Calculated properties

Q: What does r²SCAN+U+rVV10 give for Cu(BF4)F in P21/c?
A: The energy of formation is -2.53 eV per atom.

Task: estimate the r2SCAN result for bismuth oxide in Pa-3.
Answer: energy of formation -1.25 eV per atom
In the lab, Bi2O3 (P21/c) shows a formation enthalpy of -570.7 kJ/mol (298 K).

Q: What does r2SCAN give for Mg2Fe3GeSi2N8 in P1?
A: The energy of formation is -0.70 eV per atom.

Q: What does r²SCANh give for ordered Sn0.5Ge0.5Se in P213?
A: The energy of formation is -0.30 eV per atom.

Q: What does r²SCAN+rVV10 give for Cs2ZnSnS4 in C2/c?
A: The energy of formation is -1.12 eV per atom.

Q: What does r2SCAN give for WSi2N4 in P63/mmc?
A: The energy of formation is -1.11 eV per atom.

Q: What does r2SCAN give for Mg5Hf9N14 in C2/m?
A: The energy of formation is -1.74 eV per atom.

Task: estimate the r²SCANh result for Lu2Cu6ScIn3O12 in P-31m.
Answer: energy of formation -1.99 eV per atom

Q: What does r²SCAN+U give for LiNi3O4 in Pm-3m?
A: The energy of formation is -1.31 eV per atom.

Q: What does r2SCAN give for SnSbAs in P4/nmm?
A: The energy of formation is 0.04 eV per atom.

Task: estimate the r2SCAN result for 1T-Li2NiO2.
Answer: energy of formation -1.65 eV per atom

Task: estimate the r²SCANh result for K2AgAuS2 in C2/m.
Answer: energy of formation -0.85 eV per atom